DFT results

V4MoPt5 (space group P4/mmm) by vdW-DF3-opt2 (remark: doubtful: it includes the strain energy of another functional's geometry) → ΔHf -0.51 eV/atom
MgS2C2O6F6 (space group R-3, #148) by SevenNet-l3i5+D3(BJ) (machine-learned potential) → ΔHf -1.70 eV/atom
BaPdP (space group I4_1md, #109) by DFT (PBEsol) → ΔHf -0.95 eV/atom
MgZn3Se2TeS (space group Cm, #8) by DFT (PBEsol) → ΔHf -0.73 eV/atom
VCr3Fe5 (space group Imm2, #44) by DFT (PBEsol) → ΔHf 0.04 eV/atom
SrCa2Te3 (space group P-3m1, #164) by GAM (remark: doubtful: it includes the strain energy of another functional's geometry) → ΔHf -1.26 eV/atom
KLi2Sb (space group Pmmn, #59) by DFT (PBEsol) → ΔHf -0.57 eV/atom
In6AlAs6Sb (space group R3m) by WC (remark: doubtful: it includes the strain energy of another functional's geometry) → ΔHf -0.19 eV/atom
1T-CoSe2 by PET-OMat-S (machine-learned potential) (remark: doubtful: it includes the strain energy of another functional's geometry) → ΔHf -0.28 eV/atom; vs experimental value: CoSe2 (phase not stated): formation enthalpy = -105.5 kJ/mol (298 K)
FePt2Ni6 (space group C2/m, #12) by DFT (PBEsol) → ΔHf -0.06 eV/atom
Ga2SiTe (space group I-42d, #122) by PET-OMAD-S (machine-learned potential) → ΔHf -0.12 eV/atom
Zr2TiPd5 (space group I4/mmm) by DFT (PBEsol) → ΔHf -0.71 eV/atom
BaS6 (space group C2/c, #15) by DFT (PBEsol) → ΔHf -0.58 eV/atom
HfO2 (space group P4/nbm, #125) by hybrid DFT (HSE06) (remark: doubtful) → ΔHf -3.58 eV/atom; vs experimental value: HfO2 (phase not stated): formation enthalpy = -273.6 kcal/mol, or -3.955 eV/atom (298.15 K, combustion calorimetry)
RbICl (space group P-1) by DFT (PBEsol) → ΔHf -1.43 eV/atom
Ag2SiS3 (space group P21/c) by hybrid DFT (HSE06) → ΔHf -0.47 eV/atom
SrAcO2I (space group I4mm, #107) by MS-B86bl (remark: doubtful: it includes the strain energy of another functional's geometry) → ΔHf -2.74 eV/atom
Zr4TiIn5 (space group P4/mmm) by DFT (PBEsol) → ΔHf -0.35 eV/atom
Hf2Ta3Sb4 (space group Cm) by DFT (PBEsol) → ΔHf -0.26 eV/atom
In5P2Sb3 (space group Immm, #71) by DFT (r2SCAN) → ΔHf -0.03 eV/atom
SrHOBr (space group P6_3mc, #186) by WC (remark: doubtful: it includes the strain energy of another functional's geometry) → ΔHf -2.09 eV/atom
W2Co3Ni3 (space group R32) by r²SCAN+rVV10 (remark: doubtful: it includes the strain energy of another functional's geometry) → ΔHf 0.11 eV/atom
W4Ni9 (space group R-3m, #166) by DFT (PBEsol) → ΔHf -0.05 eV/atom
In4Al4N2As5P (space group Cm, #8) by PET-MAD-S 1.6 (machine-learned potential) → ΔHf -0.39 eV/atom
BaAgSn (space group P4/nmm, #129) by BEEF-vdW (remark: doubtful: it includes the strain energy of another functional's geometry) → ΔHf -0.44 eV/atom
Pt3In (space group P63/mmc) by PET-OMAD-S (machine-learned potential) → ΔHf -0.33 eV/atom
Sc4TeSe (space group Cmcm, #63) by PET-OMat-S (machine-learned potential) → ΔHf -0.84 eV/atom
TaMoNiAl (space group F-43m, #216) by DFT (r2SCAN) → ΔHf -0.18 eV/atom
NiSnSb (space group Pmn2_1, #31) by DFT-LDA (remark: doubtful: it includes the strain energy of another functional's geometry) → ΔHf -0.22 eV/atom
CsK2Cl3 (space group Immm, #71) by optPBE-vdW (remark: doubtful: it includes the strain energy of another functional's geometry) → ΔHf -2.18 eV/atom
HfZr5C2P2 (space group Amm2, #38) by hybrid DFT (HSE06) (remark: doubtful: it includes the strain energy of another functional's geometry) → ΔHf -1.21 eV/atom
ZrTaSi2C4 (space group P1, #1) by SevenNet-l3i5 (machine-learned potential) → ΔHf -0.14 eV/atom